Calculations on Ba2CeYO6 (P21/c) with DFT (r2SCAN) yield a N(E$_F$) of 0.52 per eV per atom. With DFT (r2SCAN), we obtain for YMnRh$_2$ (No. 225) a N(E$_F$) of 0.45 per eV per atom. Calculations on BaAg$_6$Zn$_6$ (No. 71) with DFT (r2SCAN) yield a N(E$_F$) of 0.34 per eV per atom. With DFT (r2SCAN), we obtain for ordered SrGa$_{1.5}$Al$_{2.5}$ (No. 72) a N(E$_F$) of 0.21 per eV per atom. Calculations on Zr$_2$CuZn$_{16}$ (No. 160) with DFT (r2SCAN) yield a N(E$_F$) of 0.21 per eV per atom. With DFT (r2SCAN), we obtain for BaSr$_2$Al$_9$ (No. 166) a N(E$_F$) of 0.46 per eV per atom. With DFT (r2SCAN), we obtain for Mg$_5$In (No. 189) a N(E$_F$) of 0.46 per eV per atom. With DFT (r2SCAN), we obtain for Zr$_2$Rh$_3$Au (No. 164) a N(E$_F$) of 0.32 per eV per atom. Calculations on ScHfZrRh (No. 99) with DFT (r2SCAN) yield a N(E$_F$) of 0.79 per eV per atom. Calculations on BaTiRhP2 (I-4m2) with DFT (r2SCAN) yield a N(E$_F$) of 0.40 per eV per atom. Calculations on MnRh4AuGa2 (P4/mmm) with DFT (r2SCAN) yield a N(E$_F$) of 0.59 per eV per atom. With DFT (r2SCAN), we obtain for CaY5 (Amm2) a N(E$_F$) of 0.82 per eV per atom.